Computed values

With ωB97M-V/C-PCM//B3LYP-D4, we obtain for Y silicate Y-O scission by H2O2(aq) (cluster model Y(OH)2(H2O)-OSi(OH)3, no O-O scission) (plus 3 explicit H2O, etchant conc. 1 M, route beginning with attachment of the incoming group to the metal) (remark: this method missed its lab check; the metal has fewer neighbors than in many solids, so may react far more easily than its film; the metal may hold too few waters; ωB97M-V's barriers on metals are below measured ones; forms with a further bridge, which can be much lower, were left out) a Gibbs free energy barrier at 25 °C (largest rise from the reactants or any preceding minimum, including off-path minima) of 54.7 kJ mol⁻¹ and a base-10 logarithm of the per-bond Eyring rate in s⁻¹ at 25 °C and an etchant concentration of 1 mol L⁻¹ of 3.2.
With ωB97M-V/C-PCM//B3LYP-D4, we obtain for HF-promoted Si–O hydrolysis in water of Si(CH3)(OH)2-OSiH3 (a cluster model of low-k organosilicate glass) (3 additional explicit water molecules, 1 M etchant, direct pathway without adduct formation) (remark: this method missed its lab check) a Gibbs free energy barrier at 25 °C (largest rise from the reactants or any preceding minimum) of 103.5 kJ mol⁻¹ and a base-10 logarithm of the per-bond Eyring rate in s⁻¹ at 25 °C and an etchant concentration of 1 mol L⁻¹ of -5.3.
Calculations on Si cluster model Si(SiH3)2(OH)-SiH3 undergoing Si-Si oxidation by aqueous peroxyacetic acid (concerted oxidation pathway, an alternative to the lowest one located, 3 additional explicit waters, etchant concentration 1 mol/L) with r2SCAN-D4/SMD//B3LYP-D4 (remark: this method missed its lab check) yield a Gibbs free energy barrier at 25 °C (largest rise from the reactants or any preceding minimum) of 57.5 kJ mol⁻¹.
With ωB97M-V/SMD//B3LYP-D4, we obtain for the aqueous Si(OH)3-N(CH3)2 + HF reaction (Si–N cleavage, SiCN cluster model) (3 extra explicit H2O, [etchant] = 1 M, associative pathway) (remark: this method missed its lab check; ωB97M-V's Si-N barriers are far below those from measured etch rates) a Gibbs free energy barrier at 25 °C (largest rise from the reactants or any preceding minimum) of 18.5 kJ mol⁻¹ and a base-10 logarithm of the per-bond Eyring rate in s⁻¹ at 25 °C and an etchant concentration of 1 mol L⁻¹ of 9.6.
With ωB97M-V/SMD//B3LYP-D4, we obtain for the aqueous cleavage of the Ge-N bond of Ge(OH)3-NH2 (a cluster model of the oxidised surface of a nitride of Ge) by H2O2 (keeping its O-O bond) (3 further explicit waters, etchant at 1 mol/L, associative path) (remark: this method missed its lab check) a Gibbs free energy barrier at 25 °C (largest rise from the reactants or any preceding minimum) of 51.9 kJ mol⁻¹, a base-10 logarithm of the per-bond Eyring rate in s⁻¹ at 25 °C and an etchant concentration of 1 mol L⁻¹ of 3.7 and a log10 of the bimolecular Eyring rate constant per bond (L mol⁻¹ s⁻¹, 25 °C, dilute limit) of 3.7.
Calculations on Si-O scission by HF(aq) in Si(OH)3-OGa(OH)2(H2O) (Ga silicate cluster) (3 extra explicit H2O, [etchant] = 1 M, associative pathway) with ωB97M-V/C-PCM//B3LYP-D4 (remark: this method missed its lab check; the metal has fewer neighbors than in many solids, so may react far more easily than its film; the metal may hold too few waters; forms with a further bridge, which can be much lower, were left out) yield a Gibbs free energy barrier at 25 °C (largest rise from the reactants or any preceding minimum) of 45.7 kJ mol⁻¹ and a base-10 logarithm of the per-bond Eyring rate in s⁻¹ at 25 °C and an etchant concentration of 1 mol L⁻¹ of 4.8.
With ωB97M-V/C-PCM//B3LYP-D4, we obtain for the reaction of HF(aq) with the low-k SiOCH model cluster SiF3-CH3 that cleaves the Si–C bond (explicit solvation by 6 further H2O, 1 mol dm⁻³ etchant, associative mechanism as an alternative to the lowest route found) (remark: this method missed its lab check) a Gibbs free energy barrier at 25 °C (largest rise from the reactants or any preceding minimum) of 153.3 kJ mol⁻¹.
With DLPNO-CCSD(T)/CBS//B3LYP-D4 plus ωB97M-V/SMD solvation, we obtain for the hydrolytic cleavage of the Si–O bond in aqueous Si(OH)3-OH (pure water, 3 explicit water molecules added, associative alternative to the lowest pathway identified) (remark: this method missed its lab check) a Gibbs free energy barrier at 25 °C (largest rise from the reactants or any preceding minimum) of 101.6 kJ mol⁻¹.
With PBE0-D3(BJ)/SMD//B3LYP-D4, we obtain for the aqueous cleavage of the Si-C bond of Si(OH)3-CH2Cl (a cluster model of a low-k film, as made or after a plasma) by acid hydrolysis with H3O⁺ (explicit solvation by 3 further H2O, 1 mol dm⁻³ etchant, associative mechanism as an alternative to the lowest route found) (remark: this method missed its lab check; probably too high, as the hydronium must stay beside the bond) a Gibbs free energy barrier at 25 °C (largest rise from the reactants or any preceding minimum) of 194.0 kJ mol⁻¹.
Calculations on the aqueous cleavage of the Si-H bond of Si(SiH3)3-H (a cluster model of silicon) by HO2⁻ (keeping its O-O bond) (3 further explicit waters, etchant at 1 mol/L, associative path) with ωB97M-V/SMD//B3LYP-D4 (remark: this method missed its lab check) yield a Gibbs free energy barrier at 25 °C (largest rise from the reactants or any preceding minimum) of 83.9 kJ mol⁻¹, a base-10 logarithm of the per-bond Eyring rate in s⁻¹ at 25 °C and an etchant concentration of 1 mol L⁻¹ of -1.9 and a log10 of the bimolecular Eyring rate constant per bond (L mol⁻¹ s⁻¹, 25 °C, dilute limit) of -1.9.
With ωB97M-V/C-PCM//B3LYP-D4, we obtain for the aqueous cleavage of the Si-C bond of Si(CH2SiH3)(OH)2-CH2SiH3 (a cluster model of SiC or SiCO) by OH⁻ (3 further explicit waters, etchant at 1 mol/L, associative path) (remark: this method missed its lab check) a Gibbs free energy barrier at 25 °C (largest rise from the reactants or any preceding minimum) of 99.3 kJ mol⁻¹ and a base-10 logarithm of the per-bond Eyring rate in s⁻¹ at 25 °C and an etchant concentration of 1 mol L⁻¹ of -4.6.
Calculations on the aqueous cleavage of the Si-Ge bond of Si(SiH3)2(OH)-GeH3 (a cluster model of SiGe) by HF (3 further explicit waters, etchant at 1 mol/L, associative path) with PBE0-D3(BJ)/SMD//B3LYP-D4 (remark: this method missed its lab check; ωB97M-V's barriers for Ge and SiGe are far above those from measured etch rates) yield a Gibbs free energy barrier at 25 °C (largest rise from the reactants or any preceding minimum) of 78.4 kJ mol⁻¹ and a base-10 logarithm of the per-bond Eyring rate in s⁻¹ at 25 °C and an etchant concentration of 1 mol L⁻¹ of -0.9.
With ωB97M-V/C-PCM//B3LYP-D4, we obtain for the aqueous cleavage of the Si-O bond of Si(CH3)(OH)2-OSiH3 (a cluster model of a low-k organosilicate) by water (helped by H2PO4⁻) (3 extra explicit H2O, [etchant] = 1 M, associative pathway) (remark: this method missed its lab check) a Gibbs free energy barrier at 25 °C (largest rise from the reactants or any preceding minimum) of 76.9 kJ mol⁻¹ and a base-10 logarithm of the per-bond Eyring rate in s⁻¹ at 25 °C and an etchant concentration of 1 mol L⁻¹ of -0.7.
With ωB97M-V/C-PCM//B3LYP-D4, we obtain for Si-N bond scission by aqueous H3PO4 in Si(NHSiH3)2F-NHSiH3 (a model cluster for Si3N4) (explicit solvation by 3 further H2O, 1 mol dm⁻³ etchant, associative mechanism as an alternative to the lowest route found) (remark: this method missed its lab check; ωB97M-V's Si-N barriers are far below those from measured etch rates) a Gibbs free energy barrier at 25 °C (largest rise from the reactants or any preceding minimum) of 55.8 kJ mol⁻¹.
Calculations on wet-chemical scission of the organosilicate low-k model compound Si(CH3)(OH)2–OSiH3 at its Si–O bond by two molecules of HF in aqueous medium (associative mechanism, not the lowest pathway located, 3 additional explicit waters, preformed etchant complex at 1 mol/L) with r2SCAN-D4/SMD//B3LYP-D4 (remark: this method missed its lab check) yield a Gibbs free energy barrier at 25 °C (largest rise from the reactants or any preceding minimum) of 67.8 kJ mol⁻¹.
Calculations on the aqueous cleavage of the Si-N bond of SiH3-NHSiH3 (a cluster model of hydrogen-rich nitride or polysilazane) by HF with H3O⁺ (3 further explicit waters, etchant at 1 mol/L, its parts already together, associative path) with PBE0-D3(BJ)/SMD//B3LYP-D4 (remark: this method missed its lab check; ωB97M-V's Si-N barriers are far below those from measured etch rates) yield a Gibbs free energy barrier at 25 °C (largest rise from the reactants or any preceding minimum) of 31.9 kJ mol⁻¹ and a log10 k (Eyring, per bond, k in s⁻¹, 25 °C, 1 M preassociated etchant) of 7.2.
Calculations on Hf-O bond scission by aqueous HF2⁻ in HfF3-OSi(OH)3 (a model cluster for Hf silicate) (microsolvated by 3 additional H2O, etchant at 1 M, associative route (new group binds the metal first), not the lowest identified) with ωB97M-V/SMD//B3LYP-D4 (remark: this method missed its lab check; the metal has fewer neighbors than in many solids, so may react far more easily than its film; the metal may hold too few waters; ωB97M-V's barriers on metals are below measured ones; forms with a further bridge, which can be much lower, were left out) yield a Gibbs free energy barrier at 25 °C (largest rise from the reactants or any preceding minimum) of 45.2 kJ mol⁻¹.
Calculations on the cleavage of the Sn–O bond by aqueous HF2⁻ in the Sn(OH)3-OSn(OH)3 cluster model of SnO2 (no further explicit waters, etchant at 1 mol/L, a path on which the metal first binds the new group) with r2SCAN-D4/SMD//B3LYP-D4 (remark: this method missed its lab check; the metal has fewer neighbors than in many solids, so may react far more easily than its film; the metal may hold too few waters; with so few waters the separated reactants lie too high, so the etchant seems too reactive; ωB97M-V's barriers on metals are below measured ones; forms with a further bridge, which can be much lower, were left out) yield a Gibbs free energy barrier at 25 °C (largest rise from the reactants or any preceding minimum, including off-path minima) of 104.7 kJ mol⁻¹ and a base-10 logarithm of the per-bond Eyring rate in s⁻¹ at 25 °C and an etchant concentration of 1 mol L⁻¹ of -5.5.
With ωB97M-V/SMD//B3LYP-D4, we obtain for the aqueous cleavage of the Si-Si bond of SiH2(OH)-Si(OH)3 (a cluster model of silicon) by water (3 further explicit waters, in pure water, associative path) (remark: this method missed its lab check) a Gibbs free energy barrier at 25 °C (largest rise from the reactants or any preceding minimum) of 109.1 kJ mol⁻¹ and a per-bond log10 TST rate (rate in s⁻¹) in water alone at T = 25 °C of -6.3.
With LC-ωPBE-D3(BJ)/SMD//B3LYP-D4, we obtain for rupture of the silicon–carbon bond of the low-k organosilicate model compound Si(OSiH3)3-CH3 by the NH2O⁻ anion in an aqueous medium (3 extra explicit H2O, [etchant] = 1 M, associative pathway) (remark: this method missed its lab check; B3LYP-D4 and ωB97M-V disagree, so the saddle may be misplaced) a Gibbs free energy barrier at 25 °C (largest rise from the reactants or any preceding minimum) of 130.0 kJ mol⁻¹ and a base-10 logarithm of the per-bond Eyring rate in s⁻¹ at 25 °C and an etchant concentration of 1 mol L⁻¹ of -10.0.
Calculations on HF2⁻ attack in water that opens the SiF2O(SiH2O)2 ring (a cluster mimicking strained SiO2) at the Si–O bond of SiF2-O (3 extra explicit H2O, [etchant] = 1 M, associative pathway) with r2SCAN-D4/SMD//B3LYP-D4 (remark: this method missed its lab check) yield a Gibbs free energy barrier at 25 °C (largest rise from the reactants or any preceding minimum) of 16.9 kJ mol⁻¹ and a base-10 logarithm of the per-bond Eyring rate in s⁻¹ at 25 °C and an etchant concentration of 1 mol L⁻¹ of 9.8.
Calculations on the aqueous cleavage of the Si-O bond of Si(CH3)3-OSiH3 (a cluster model of a low-k organosilicate) by acid hydrolysis with H3O⁺ (3 further explicit waters, etchant at 1 mol/L, direct path with no adduct) with LC-ωPBE-D3(BJ)/SMD//B3LYP-D4 (remark: this method missed its lab check; probably too high, as the hydronium must stay beside the bond) yield a Gibbs free energy barrier at 25 °C (largest rise from the reactants or any preceding minimum) of 96.4 kJ mol⁻¹ and a base-10 logarithm of the per-bond Eyring rate in s⁻¹ at 25 °C and an etchant concentration of 1 mol L⁻¹ of -4.1.
Calculations on the aqueous cleavage of the Si-Sb bond of SiH2(OH)-SbH2 (a cluster model of antimony-doped silicon) by HF2⁻ (3 extra explicit H2O, [etchant] = 1 M, associative pathway) with DLPNO-CCSD(T)/CBS//B3LYP-D4 plus ωB97M-V/SMD solvation (remark: this method missed its lab check; the vibrations don't confirm a saddle) yield a Gibbs free energy barrier at 25 °C (largest rise from the reactants or any preceding minimum) of 54.8 kJ mol⁻¹ and a base-10 logarithm of the per-bond Eyring rate in s⁻¹ at 25 °C and an etchant concentration of 1 mol L⁻¹ of 3.2.
Calculations on Si-O bond breaking by H2O in the water-solvated Si(OH)F2-OSiH3 cluster model of SiO2 (associative pathway in pure water, 3 extra explicit H2O) with DLPNO-CCSD(T)/CBS//B3LYP-D4 plus ωB97M-V/SMD solvation (remark: this method missed its lab check) yield a Gibbs free energy barrier at 25 °C (largest rise from the reactants or any preceding minimum) of 50.2 kJ mol⁻¹ and a per-bond log10 TST rate (rate in s⁻¹) in water alone at T = 25 °C of 4.0.
With LC-ωPBE-D3(BJ)/SMD//B3LYP-D4, we obtain for the aqueous cleavage of the Si-Si bond of Si(OSiH3)(SiH3)2-SiH3 (a cluster model of silicon under its native oxide) by HF (3 extra explicit H2O, [etchant] = 1 M, associative pathway) (remark: this method missed its lab check) a Gibbs free energy barrier at 25 °C (largest rise from the reactants or any preceding minimum) of 111.2 kJ mol⁻¹ and a base-10 logarithm of the per-bond Eyring rate in s⁻¹ at 25 °C and an etchant concentration of 1 mol L⁻¹ of -6.7.
Calculations on F⁻-induced Si–O bond scission in the SiO2 model cluster SiF3-OSi(OSiH3)3 in water (explicit solvation by 3 further H2O, 1 mol dm⁻³ etchant, associative mechanism as an alternative to the lowest route found) with r2SCAN-D4/SMD//B3LYP-D4 (remark: this method missed its lab check; rough, as a constrained structure stands in for a saddle) yield a Gibbs free energy barrier at 25 °C (largest rise from the reactants or any preceding minimum) of 34.3 kJ mol⁻¹.
With r2SCAN-D4/SMD//B3LYP-D4, we obtain for the oxidative reaction between the HO2⁻ ion and the Ge–H bond of GeH(SiH3)F–H (model cluster for SiGe) in aqueous medium (3 more waters included explicitly, 1 mol dm⁻³ etchant, oxidation proceeds stepwise) (remark: this method missed its lab check; ωB97M-V's barriers for Ge and SiGe are far above those from measured etch rates) a Gibbs free energy barrier at 25 °C (largest rise from the reactants or any preceding minimum) of 69.6 kJ mol⁻¹ and a base-10 logarithm of the per-bond Eyring rate in s⁻¹ at 25 °C and an etchant concentration of 1 mol L⁻¹ of 0.6.
With LC-ωPBE-D3(BJ)/SMD//B3LYP-D4, we obtain for the aqueous oxidation of the Si-Si bond of Si(AsH2)(SiH3)(OH)-SiH3 (a cluster model of silicon with arsenic) by H2O2 (3 more waters included explicitly, 1 mol dm⁻³ etchant, oxidation proceeds stepwise) (remark: this method missed its lab check) a Gibbs free energy barrier at 25 °C (largest rise from the reactants or any preceding minimum) of 126.4 kJ mol⁻¹ and a base-10 logarithm of the per-bond Eyring rate in s⁻¹ at 25 °C and an etchant concentration of 1 mol L⁻¹ of -9.4.
Calculations on the aqueous cleavage of the Si-O bond of Si(OSiH3)(OH)F-OSiH3 (a cluster model of SiO2) by HF2⁻ (3 further explicit waters, etchant at 1 mol/L, associative path) with ωB97M-V/C-PCM//B3LYP-D4 (remark: this method missed its lab check) yield a Gibbs free energy barrier at 25 °C (largest rise from the reactants or any preceding minimum) of 44.2 kJ mol⁻¹ and a base-10 logarithm of the per-bond Eyring rate in s⁻¹ at 25 °C and an etchant concentration of 1 mol L⁻¹ of 5.0.
With LC-ωPBE-D3(BJ)/SMD//B3LYP-D4, we obtain for aqueous Si-O scission with the H3PO4/H3O⁺ pair as the etchant (SiF3-OSi(OH)3 cluster for SiO2) (3 extra explicit H2O, [preassociated etchant] = 1 M, associative mechanism) (remark: this method missed its lab check) a Gibbs free energy barrier at 25 °C (largest rise from the reactants or any preceding minimum) of 49.2 kJ mol⁻¹ and a log10 k (Eyring, per bond, k in s⁻¹, 25 °C, 1 M preassociated etchant) of 4.2.
With r2SCAN-D4/SMD//B3LYP-D4, we obtain for the aqueous cleavage of the Si-Ge bond of SiH2(GeH3)-GeH3 (a cluster model of SiGe) by water (helped by H3PO4) (3 further explicit waters, etchant at 1 mol/L, an alternative to the lowest path found, direct path with no adduct) (remark: this method missed its lab check; ωB97M-V's barriers for Ge and SiGe are far above those from measured etch rates) a Gibbs free energy barrier at 25 °C (largest rise from the reactants or any preceding minimum) of 124.6 kJ mol⁻¹.
With DLPNO-CCSD(T)/CBS//B3LYP-D4 plus ωB97M-V/SMD solvation, we obtain for the aqueous cleavage of the Si-O bond of SiF2-O in the ring SiF2O(SiH2O) (a cluster model of strained SiO2) by water (pure water, 3 explicit water molecules added, associative alternative to the lowest pathway identified) (remark: this method missed its lab check; rough, as a constrained structure stands in for a saddle) a Gibbs free energy barrier at 25 °C (largest rise from the reactants or any preceding minimum) of 29.0 kJ mol⁻¹.